According to a hydrogen-like model (on r2SCAN+rVV10's band mass), a Cu interstitial in Cd2Sn2SbAs3 [C2] (remark: a hydrogen-like estimate) has a defect's donor level, below the conduction-band bottom of 0.00 eV and a defect's deepest level, from the nearer band edge of 0.00 eV.

According to r2SCAN, against HSE06's band edges, Ti on Bi's site in Bi2Mg4O9 [P-3c1] has a defect's donor level, below the conduction-band bottom of 1.53 eV, a defect's acceptor level, above the valence-band top of 1.31 eV and a defect's deepest level, from the nearer band edge of 1.31 eV.

According to r2SCAN+rVV10, against HSE06's band edges, a S interstitial in Bi4As2Se3 [P-3m1] has a defect's donor level, below the conduction-band bottom of 0.35 eV and a defect's deepest level, from the nearer band edge of 0.26 eV.

According to r2SCAN+rVV10, against HSE06's band edges, H at the S position in 2H-tungsten(IV) sulfide [P63/mmc] has a defect's donor level, below the conduction-band bottom of 1.24 eV, a defect's acceptor level, above the valence-band top of 1.01 eV and a defect's deepest level, from the nearer band edge of 0.56 eV.

At the r2SCAN, against HSE06's band edges level, Mo on Ta's site in CaTa4O11 [P6322] shows a defect's donor level, below the conduction-band bottom of 2.06 eV, a defect's acceptor level, above the valence-band top of 3.71 eV and a defect's deepest level, from the nearer band edge of 2.06 eV.

At the a hydrogen-like model (on r2SCAN's band mass) level, a native Zn interstitial in Cu10Hg3Zn2Sn5S20 [C2] (remark: a hydrogen-like estimate) shows a defect's donor level, below the conduction-band bottom of 0.01 eV and a defect's deepest level, from the nearer band edge of 0.03 eV.

At the r2SCAN, against HSE06's band edges level, a H interstitial in ferroelectric orthorhombic hafnium(IV) oxide shows a defect's donor level, below the conduction-band bottom of 2.18 eV, a defect's acceptor level, above the valence-band top of 3.90 eV, a defect's deepest level, from the nearer band edge of 2.18 eV and a formation energy of interstitial H⁺ at the valence-band top, from H2 gas of -1.76 eV.

According to r2SCAN, against HSE06's band edges, F on S's site in Y3BiS6 [P21/m] has a defect's donor level, below the conduction-band bottom of 0.21 eV, a defect's acceptor level, above the valence-band top of 2.45 eV and a defect's deepest level, from the nearer band edge of 0.21 eV.